DFT results

At the DFT (r2SCAN) level, Sn2Ge8Se3S3Te4 (Amm2, no. 38) (remark: doubtful: the gap is so narrow that the bands may be inverted) shows an effective mass of electrons of 0.19 m₀.